Calculated properties

Q: What does PBEsol on HSE06 geometries give for a nearest-neighbor Zn_Al–Zn_Al pair in wurtzite aluminum nitride (charge 0, spin 1, about Cs symmetry, nucleus: Al with 4 N at 1.87 to 1.90 Å, 4.38 Å from the atom with the most spin, mean of 2 alike) (remark: not a gapped ground state in this method; sensitive to the k-mesh; the isotropic part lacks core polarization)?
A: The isotropic component of the aluminum-27 hyperfine interaction is -7.37 MHz and the axial part b of the aluminum-27 hyperfine interaction (A∥ = A_iso + 2b) is 0.43 MHz.

Q: What does HSE06 give for a nearest-neighbor Si_Al–Mg_Al pair in alpha-alumina in No. 167 (charge +1, spin 1/2, about C1 symmetry, nucleus: Al with 6 O at 1.83 to 1.98 Å, 1.87 Å from the atom with the most spin) (remark: the isotropic part lacks core polarization)?
A: The isotropic component of the aluminum-27 hyperfine interaction is -23.9 MHz and the axial part b of the aluminum-27 hyperfine interaction (A∥ = A_iso + 2b) is 0.94 MHz.